Simulation summary

orthorhombic Ba2CuZrSe5 [Cmc21]
functional: HSE06
calculated E_gap: 0.00 eV

trigonal TlErCr2O8 [P-3m1]
functional: HSE06
remark: 4f levels left out
calculated E_gap: 3.85 eV

orthorhombic AgNpZrS4 [Imma]
functional: HSE06
calculated E_gap: 0.49 eV

monoclinic FeRuBr6 [Cm]
functional: r2SCAN+U+rVV10
calculated E_gap: 0.24 eV

Ti4Ta2Zn3C3 [C2/c]
functional: r2SCAN
calculated E_gap: 0.00 eV

rhombohedral Sc8OS3 [R-3m]
functional: HSE06
calculated E_gap: 0.00 eV

monoclinic Ca2PdAlO6 [P21/c]
functional: HSE06
calculated E_gap: 0.00 eV

orthorhombic Ba2OSe [Pnma]
functional: HSE06
calculated E_gap: 2.98 eV